Task: estimate the r2SCAN molecular dynamics result for the recoil ejection of Ti from the surface of TiN(100) after 11.2 per nm² N-to-2 O replacements on the bare surface (kick along the outward normal to the Ti atom, which has 5 Ti-O bonds to the surface and lies 0.44 Å below the highest atom, 0.71 nm² cell at 0 K, one trajectory after a recoil of 11.6 eV).
Answer: sphere-integrated magnetic moment on the Ti after 90.08 fs 2.29 μB, sphere-integrated magnetic moment on the Ti after 118.15 fs 2.40 μB and sphere-integrated magnetic moment on the Ti after 157.45 fs 2.47 μB